First-principles data

Calculations on Li2AgAl3O6 (C2/m, No. 12) with PW91 yield a volume per atom of 9.6 Å3/atom.

With GFN1-xTB (tight binding), we obtain for Al5P2As3 (R3m) a bulk elastic modulus of 68 GPa.

Calculations on Al3As3N8 (Pm, No. 6) with SevenNet-l3i5 (machine-learned potential) yield a lowest q = 0 optical phonon frequency ν_opt (minus sign if imaginary) of 110.4 cm-1.

Calculations on TaNbCN (Pmm2) with DFT (PBE) yield a volume per atom of 11.2 Å3/atom.

With DFT (PBE), we obtain for ordered Si0.25Ge0.75O2 (C2, No. 5) (-0.8% (010) biaxial strain) a volume per atom of 15.3 Å3/atom.

With DFT (r2SCAN), we obtain for GaVCGe (P3m1) a net magnetization of 0.27 Bohr magnetons per atom.

Calculations on SbNbTe4 (P-6m2, No. 187) with DFT-LDA yield a volume per atom of 27.2 Å3/atom.

Calculations on GeSi2 (I-4m2) with DFT (PBE) yield a lattice parameter a of 3.930 Å, a lattice parameter c of 16.62 Å, a theoretical density of 3.332 g cm⁻³, a ⟨dNN⟩ of 2.397 Å, a minimum distance from Si to its nearest neighbors of 2.380 Å and a longest Si–X distance (X = first-shell neighbor) of 2.418 Å.